{"formula": "RuCuAl3", "sg": "I4mm", "case": "+2.25% shear strain between [110] and [001]", "xc": "DFT (r2SCAN)", "reflectance at 589 nm [%]": 47.26, "refractive index at 589 nm": 3.127, "extinction coefficient at 589 nm": 2.585, "refractive index at 193 nm": 1.592, "extinction coefficient at 193 nm": 2.554}
{"formula": "trigonal KNaZnCdBiSb", "sg": "P3m1, no. 156", "xc": "DFT (r2SCAN)", "reflectance at 589 nm [%]": 41.44, "refractive index at 589 nm": 4.381, "extinction coefficient at 589 nm": 0.986, "refractive index at 193 nm": 0.864, "extinction coefficient at 193 nm": 1.753}
{"formula": "La6IrO12", "sg": "R-3", "case": "+3% biaxial strain in the (0001) plane", "xc": "DFT (r2SCAN)", "remark": "doubtful: two programs disagree under PBEsol", "reflectance at 589 nm [%]": 22.57, "extinction coefficient at 589 nm": 0.850}
{"formula": "monoclinic SnMoSe4", "sg": "Cm, no. 8", "xc": "rev-vdW-DF2", "reflectance at 589 nm [%]": 42.97, "refractive index at 589 nm": 2.832, "extinction coefficient at 589 nm": 2.276, "refractive index at 193 nm": 1.052, "extinction coefficient at 193 nm": 2.137}
{"formula": "orthorhombic HfScLiCuSn4", "sg": "Pmm2, no. 25", "xc": "DFT (PBEsol)", "reflectance at 589 nm [%]": 52.54, "refractive index at 589 nm": 3.180, "extinction coefficient at 589 nm": 3.055, "refractive index at 193 nm": 0.895, "extinction coefficient at 193 nm": 2.445}
{"formula": "BaRhO3", "sg": "P63/mmc", "xc": "MS-B86bl", "reflectance at 589 nm [%]": 17.67, "refractive index at 589 nm": 2.433, "extinction coefficient at 589 nm": 0.188, "refractive index at 193 nm": 1.480}
{"formula": "orthorhombic SnMgSe2", "sg": "Pmmn, no. 59", "xc": "r2SCAN+rVV10", "reflectance at 589 nm [%]": 44.58, "refractive index at 589 nm": 4.031, "refractive index at 193 nm": 1.572, "extinction coefficient at 193 nm": 1.546}
{"formula": "monoclinic Ti5VC6", "sg": "C2/m, no. 12", "case": "on the lattice of Hf5VC6", "xc": "DFT (PBEsol)", "reflectance at 589 nm [%]": 54.81, "refractive index at 589 nm": 4.125, "extinction coefficient at 589 nm": 3.202, "refractive index at 193 nm": 1.262, "extinction coefficient at 193 nm": 2.306}
{"formula": "Ca2Mg5Si3", "sg": "P4mm", "case": "on the lattice of Sr2Mg5Si3", "xc": "DFT (PBEsol)", "reflectance at 589 nm [%]": 57.60, "refractive index at 589 nm": 3.700, "extinction coefficient at 589 nm": 3.580, "refractive index at 193 nm": 0.462, "extinction coefficient at 193 nm": 1.810}
{"formula": "orthorhombic Co4IrPtNi2Al8", "sg": "Fmm2, no. 42", "case": "on the lattice of Ru4IrPtNi2Al8", "xc": "DFT (r2SCAN)", "reflectance at 589 nm [%]": 43.73, "refractive index at 589 nm": 2.328, "extinction coefficient at 589 nm": 2.339, "refractive index at 193 nm": 2.029, "extinction coefficient at 193 nm": 2.293}
{"formula": "Ti2PSb", "sg": "P63/mmc", "case": "+1% uniaxial strain along [11-20]", "xc": "DFT (r2SCAN)", "reflectance at 589 nm [%]": 42.80, "refractive index at 589 nm": 3.229, "extinction coefficient at 589 nm": 2.167, "refractive index at 193 nm": 1.793, "extinction coefficient at 193 nm": 2.323}
{"formula": "HfGeO4", "sg": "Cmmm", "case": "-3.6% biaxial strain in the (100) plane, other dimensions held", "xc": "HSE06+BSE", "reflectance at 589 nm [%]": 12.15, "refractive index at 589 nm": 2.070}
{"formula": "tetragonal CsZn4N2As", "sg": "P4/mmm, no. 123", "xc": "DFT (PBEsol)", "reflectance at 589 nm [%]": 35.90, "refractive index at 589 nm": 3.831, "extinction coefficient at 589 nm": 0.751, "refractive index at 193 nm": 1.385, "extinction coefficient at 193 nm": 1.577}
{"formula": "Mg4ZrAg5", "sg": "P4/mmm", "xc": "TM", "reflectance at 589 nm [%]": 64.99, "refractive index at 589 nm": 2.086, "extinction coefficient at 589 nm": 3.783, "refractive index at 193 nm": 0.809, "extinction coefficient at 193 nm": 1.380}
{"formula": "hexagonal barium fluoride", "sg": "P6_3/mmc, no. 194", "case": "at 8 GPa", "experiment": "BaF2 (Fm-3m) at ambient pressure: refractive index 1.5 (at 2500 nm)", "xc": "HSE06+BSE", "reflectance at 589 nm [%]": 7.350, "refractive index at 589 nm": 1.744, "refractive index at 193 nm": 2.035, "extinction coefficient at 193 nm": 0.000}
{"formula": "cubic Ni3Pb", "sg": "Pm-3m, no. 221", "xc": "AM05", "reflectance at 589 nm [%]": 63.99, "refractive index at 589 nm": 1.961, "extinction coefficient at 589 nm": 3.607, "refractive index at 193 nm": 1.380, "extinction coefficient at 193 nm": 1.965}
{"formula": "orthorhombic PdPt2AgO6", "sg": "Cmmm, no. 65", "case": "+2.4% biaxial strain in the (001) plane", "xc": "DFT (r2SCAN)", "reflectance at 589 nm [%]": 38.54, "refractive index at 589 nm": 3.602, "extinction coefficient at 589 nm": 1.505, "refractive index at 193 nm": 1.640, "extinction coefficient at 193 nm": 1.479}
{"formula": "CaFeO2", "sg": "P4/mmm", "xc": "rMS-RPBEl", "reflectance at 589 nm [%]": 9.385, "refractive index at 589 nm": 1.732, "extinction coefficient at 589 nm": 0.426, "refractive index at 193 nm": 1.874, "extinction coefficient at 193 nm": 0.609}
{"formula": "Hf2RhHg3", "sg": "P4mm", "xc": "DFT (PBEsol)", "reflectance at 589 nm [%]": 51.10, "extinction coefficient at 589 nm": 2.915, "refractive index at 193 nm": 1.060}
{"formula": "T′-lanthanum cuprate", "case": "+1.8% shear strain between [001] and [110]", "xc": "DFT (r2SCAN)", "reflectance at 589 nm [%]": 7.603, "refractive index at 589 nm": 1.715, "extinction coefficient at 589 nm": 0.231, "refractive index at 193 nm": 2.390, "extinction coefficient at 193 nm": 1.000}
{"formula": "CsCl-type germanium telluride", "experiment": "GeTe (R3m): refractive index 6", "xc": "OFR2", "reflectance at 589 nm [%]": 72.57, "refractive index at 589 nm": 3.231, "extinction coefficient at 589 nm": 5.406, "refractive index at 193 nm": 0.714, "extinction coefficient at 193 nm": 2.304}
{"formula": "tetragonal MgPt5Sn", "sg": "P4/mmm, no. 123", "xc": "DFT (PBEsol)", "reflectance at 589 nm [%]": 63.05, "refractive index at 589 nm": 3.374, "extinction coefficient at 589 nm": 4.171, "refractive index at 193 nm": 1.451, "extinction coefficient at 193 nm": 1.673, "lowest optical phonon at the zone centre (negative if imaginary) [cm⁻¹]": 67.17}
{"formula": "orthorhombic titanium monoselenide", "sg": "Pnma, no. 62", "case": "-3.6% biaxial strain in the (001) plane", "xc": "GAM", "reflectance at 589 nm [%]": 47.46, "refractive index at 589 nm": 2.909, "extinction coefficient at 589 nm": 2.621, "refractive index at 193 nm": 1.630, "extinction coefficient at 193 nm": 2.444}
{"formula": "tetragonal BaLuCuCoO5", "sg": "P4mm, no. 99", "xc": "DFT (r2SCAN)", "remark": "doubtful: two programs disagree under PBEsol", "reflectance at 589 nm [%]": 14.60, "extinction coefficient at 589 nm": 0.632}
{"formula": "cubic barium bismuthate", "sg": "Pm-3m, no. 221", "case": "at 2 GPa", "xc": "DFT (r2SCAN)", "reflectance at 589 nm [%]": 0.943, "refractive index at 589 nm": 1.195, "extinction coefficient at 589 nm": 0.087, "refractive index at 193 nm": 2.308, "extinction coefficient at 193 nm": 0.861}
{"formula": "monoclinic SnGeSe4", "sg": "C2/m, no. 12", "case": "on the lattice of SnPtSe4", "xc": "rev-vdW-DF2", "reflectance at 589 nm [%]": 37.12, "refractive index at 589 nm": 3.365, "extinction coefficient at 589 nm": 1.534, "refractive index at 193 nm": 0.914, "extinction coefficient at 193 nm": 2.304}
{"formula": "Mg4PtPd2Ag", "sg": "R-3m", "xc": "DFT (PBEsol)", "reflectance at 589 nm [%]": 66.72, "refractive index at 589 nm": 1.265, "extinction coefficient at 589 nm": 3.174, "extinction coefficient at 193 nm": 1.248}
{"formula": "NbZr2TiN2", "sg": "Amm2", "case": "on the lattice of HfZr2TiN2", "xc": "mBEEF", "reflectance at 589 nm [%]": 50.85, "refractive index at 589 nm": 3.348, "extinction coefficient at 589 nm": 2.888, "refractive index at 193 nm": 1.676, "extinction coefficient at 193 nm": 2.143}
{"formula": "tetragonal Ti6InGaN2", "sg": "P4/mmm, no. 123", "xc": "DFT (PBEsol)", "reflectance at 589 nm [%]": 55.16, "refractive index at 589 nm": 4.355, "extinction coefficient at 589 nm": 3.190, "refractive index at 193 nm": 1.352, "extinction coefficient at 193 nm": 2.497}
{"formula": "NbW4Mo5", "sg": "P4/mmm", "xc": "DFT (PBEsol)", "remark": "doubtful: two programs disagree under PBEsol", "reflectance at 589 nm [%]": 52.33, "refractive index at 589 nm": 3.454, "extinction coefficient at 589 nm": 3.024, "extinction coefficient at 193 nm": 2.944}
{"formula": "orthorhombic Pb4GaTaO8", "sg": "Cmmm, no. 65", "xc": "hybrid DFT (HSE06)", "reflectance at 589 nm [%]": 20.67, "refractive index at 589 nm": 2.667, "extinction coefficient at 589 nm": 0.000, "refractive index at 193 nm": 2.788, "extinction coefficient at 193 nm": 1.795}
{"formula": "orthorhombic Ti2NbMoS8", "sg": "Pmm2, no. 25", "xc": "rev-vdW-DF2", "reflectance at 589 nm [%]": 33.04, "refractive index at 589 nm": 3.426, "refractive index at 193 nm": 1.370, "extinction coefficient at 193 nm": 1.945}